DFT results

- Ge-doped antipolar orthorhombic Pbca Hf0.5Zr0.5O2 with 18.8% of the cation sites occupied by Ge, stress-free, one quasi-random Hf13Zr13Ge6O64 cell: r²SCAN+rVV10 (remark: not checked against measurements) theoretical electronic band gap (counting any defect levels) 3.64 eV
- ionizing collision of an electron with a free CI3 molecule producing CI2 + I⁺ + 2e: CCSD(T)//ωB97X-D3(BJ) (remark: not checked against measurements) reaction threshold energy from thermochemistry at 0 K 12.06 eV
- MnP-type WP (Pnma): RPBE//rev-vdW-DF2 (remark: not checked against measurements) enthalpy of formation at 298 K from solid W and black phosphorus (harmonic approximation) -0.358 eV/atom
- O-deficient orthorhombic Pca2_1 ZrO2 with uncompensated vacancies on 4.69% of the O sites, stress-free, Zr32O61 cell, single domain, axis 1 the long one and 3 along the polarization as counted from fluorite: DFT-HSE06 (remark: not checked against measurements) elastic stiffness coefficient c11 (Voigt notation) 351 GPa, elastic stiffness coefficient c22 (Voigt notation) 378 GPa, elastic stiffness coefficient c33 (Voigt notation) 346 GPa, elastic stiffness coefficient c23 (Voigt notation) 119 GPa, elastic stiffness coefficient c13 (Voigt notation) 101 GPa, elastic stiffness coefficient c12 (Voigt notation) 138 GPa
- bare W(100), one impact of a neutral 15 eV He atom, incident along the normal, on a line that passes 1.87 Å from W at the top and 1.94 Å from W at the top, slab at 0 K: r²SCAN molecular dynamics (remark: one trajectory, not a mean) kinetic energy of the retained atoms at the end of the 97 fs run 0.66 eV, potential-energy increase ΔEp in the final frame, at 97 fs 0.55 eV, heat carried away to the surrounding material via damping during the entire 97 fs simulation 0.01 eV
- N dangling bond (back-bonded to two Si atoms) with added F near the Si3N4/Si(001) interface, 0.6 Å into the amorphous Si3N4 from interface 2: HISS (remark: one site in one model; shallow levels aren't counted; a lower structure may be missing) Fermi-level-independent charge state within the band gap of Si 0.00 e
- single Mn atom on free-standing monolayer 1H-MoSe2 with one Se of the top layer substituted by O: HSE06+rVV10 on r²SCAN+rVV10 geometries (remark: not checked against measurements; assumes that the spin changes freely) through-sheet diffusion barrier from above, starting at the landing site 2.93 eV, penetration barrier from below, relative to the landing site 2.30 eV
- gaseous Ga(OH2), name: aquagallium: ωB97M-V//ωB97X-D3(BJ) contribution of gallium 4p atomic orbitals to the molecular orbital holding the excess electron in the dissociated anion 99 %, spatial extent (rms radius) of the excess-electron orbital in the fragmented anion 2.5 Å
- the reaction CH3NH* → CH2NH* + H* on Si-terminated TaSi2(10-12): RPBE//rev-vdW-DF2 (remark: not checked against measurements; the surface itself rearranges) ΔEr (each adsorbed species calculated separately) 0.63 eV
- Ba-substituted polar orthorhombic HfO2 with Ba on 3.12% of cation sites and 1.56% of the O sites vacant to compensate it, (001) film at 0% biaxial strain, one quasi-random Hf31BaO63 cell, uniform polarization reversal with the polar and spacer layers swapping roles: HSE06 on r²SCAN+rVV10 geometries (remark: not checked against measurements) ferroelectric switching energy barrier 47.4 meV per formula unit
- the aqueous cleavage of the Si-Cl bond of Si(OSiH3)3-Cl (a cluster model of SiO2 with leftover Cl) by acid hydrolysis with H3O⁺, 3 further explicit waters, etchant at 1 mol/L, associative path: ωB97M-V/C-PCM//B3LYP-D4 (remark: this method missed its lab check; probably too high, as the hydronium must stay beside the bond) Gibbs free energy barrier at 25 °C (largest rise from the reactants or any preceding minimum) 90.3 kJ/mol, base-10 logarithm of the per-bond Eyring rate in s⁻¹ at 25 °C and an etchant concentration of 1 mol L⁻¹ -3.0
- gaseous GaOI, name: iodooxogallium: binary-encounter-Bethe (BEB) theory on Hartree-Fock orbitals with an ωB97M-V threshold (remark: not checked against measurements) total electron-impact ionization cross section at 10 eV 0.0520 Å², total electron-impact ionization cross section at 12 eV 0.511 Å², total electron-impact ionization cross section at 15 eV 1.93 Å², total electron-impact ionization cross section at 20 eV 4.13 Å², total electron-impact ionization cross section at 30 eV 6.73 Å², total electron-impact ionization cross section at 50 eV 8.76 Å²
- the aqueous equilibrium [Cu(C3H3O4)(H2O)2] ⇌ [Cu(C3H2O4)(H2O)2]⁻ + H⁺, ligand, in any protonation state: malonate: LC-ωPBE-D3(BJ)/SMD//B3LYP-D4 with no outer waters and a literature proton hydration energy (remark: the same calculation in ωB97M-V/SMD missed its lab check; the method's mean absolute error on like measurements is 4.1 log units) acidity constant pK_a at 25 °C 10.1
- clean (110) facet of Mo, reaction [C4H9S]* + HfCl4 → Cl* + [C4H9S]HfCl3* at a full inhibitor layer of butanethiol (bound by BuSH → C4H9S* + ½ H2; 5.9 per nm²), less one molecule per cell,, 1.54 nm² cell: rev-vdW-DF2//r²SCAN+rVV10 (remark: not checked against measurements; the separated products may be too high) ΔE_rxn (separated reactants → separated products) 1.04 eV
- the reaction SiCH2CHCH2* → CH2CHCH2* + Si* on Si-terminated PtSi(011) (axes b < a < c): rev-vdW-DF2 (remark: not checked against measurements) ΔEr (each adsorbed species calculated separately) 0.21 eV
- uncovered (111) face of iridium, intact adsorbed CF3, coverage 0.98 per nm²: r²SCAN on r²SCAN+rVV10 geometries work function with the adsorbate present 5.98 eV
- Mo(110)/a-Al2O3/Mo(110) stack with 6.2 extra O atoms per nm², Mo atom (bonded to 2 O at 2.06 to 2.21 Å and 8 Mo at 2.61 to 3.29 Å; in the electrode's outer plane) in a stack: r²SCAN ΔSCF (remark: atoms' shifts narrowly missed their lab check; one small model of the interface; the stack has a lower, rebuilt form) EB(Mo 3d5/2) relative to EF, calibrated to one measured peak 228.33 eV, Mo 3d core-level shift relative to the mean binding energy inside the electrode 0.26 eV
- SiH2(NEt2)2 adsorbed on 4H-SiC(0001), with one OH on each top Si atom, coverage 0.56 per nm², intact: r²SCAN+rVV10 (remark: not checked against measurements; an idealized termination) E_ads (negative for stable adsorption) -0.66 eV
- one tantalum atom on an unsupported 1T-phase SnS2 monolayer with one sulfur vacancy on the upper side, at the transition state for passing through: r²SCAN+rVV10 deformation energy of the sheet 4.52 eV
- regular Si-Si bond with added 2 H near the interface of nitrided SiO2 on Si(001), 1.2 Å into the Si from interface 1: DFT-HSE06 (remark: one site in one model) integrated spin density in charge state +1 1 μB, largest local magnetic moment by Hirshfeld analysis, on Si, charge state +1 0.44 μB
- β-Si3N4(0001) slab terminated by 6.0 NH2 and 6.0 NH per square nanometer of surface, C atom (in C6H18HfN3; bonded to 3 H and N; one of 2 alike) of the adsorbed product of the step N-Hf(NEtMe)3* + NH3 → N-Hf(NH2)(NEtMe)2* + HNEtMe (earlier: Hf(NEtMe)4 binds at N-H and loses NEtMe as HNEtMe), coverage 0.67 per nm²: r²SCAN+rVV10 (remark: the product may have lower forms) d_min(C–H) 1.09 Å, maximum C–H bond length 1.10 Å, bond length d(C-N) 1.45 Å, z coordinate relative to the highest non-hydrogen atom of the slab without adsorbate 4.4 Å
- Hf-site Y in O-enriched Mo(110)/m-HfO2(010)/Mo(110) (+5.6 O/nm²), 3.0 Å from the electrode's outer plane at interface 1, in the monoclinic HfO2, at a site bonded to 7 O, 9.4×10¹³ per cm²: DFT-HSE06 (remark: one site in one model; includes another atom's leaving its site) electrons donated by the defect to the electrode (Bader) -0.48, charge state of the Y atom by Bader charge partitioning 2.21 e
- H in an interstitial site of the Σ3 (111)[1-10] symmetric tilt boundary of CsCl-type RuAl, 6.49 solute atoms per nm²: LAK + Landauer transport (remark: the same calculation in r2SCAN missed its lab check on pure metals' clean boundaries; may not be converged) solute contribution to the specific grain boundary resistance 0.24 fΩ m², specific resistance 1.77 fΩ m², mean reflection coefficient for electrons 71.0 %, areal Landauer conductance 0.4021 ×10¹⁵ S/m²
- oxygen at the commensurate interface between Cu(111) and the Ta-terminated (0001) surface of trigonal Ta2N, one solute atom per 0.72 nm², matched at 13:9 surface cells, rotated by 13.9°, Ta2N strained by -1.2% and -1.2%: RPBE (remark: not checked against measurements; an idealized interface, with no sites tried inside the Ta2N) minimum segregation energy over all sites, relative to an interstitial site in bulk Cu (negative if bound) -2.52 eV